DFT results

## MnFeZn₆ (P4/mmm, no. 123)
r²SCAN results
interband ε2 at 0.5 eV: 49
interband ε2 at 0.75 eV: 23
interband ε2 at 1 eV: 16
interband ε2 at 1.25 eV: 11
interband ε2 at 1.5 eV: 8.2
interband ε2 at 2 eV: 15

## FePt₃ (P6₃/mmc, no. 194)
r²SCAN results
interband ε2 at 0.5 eV: 78
interband ε2 at 0.75 eV: 42
interband ε2 at 1 eV: 28
interband ε2 at 1.25 eV: 27
interband ε2 at 1.5 eV: 35
interband ε2 at 2 eV: 41

## LaMg5Cu2 (Immm)
r²SCAN results
interband ε2 at 3 eV: 8.4
interband ε2 at 5 eV: 3.0

## Sc₂Au (P6̄2m, no. 189)
r²SCAN results
interband ε2 at 3 eV: 11
interband ε2 at 5 eV: 3.9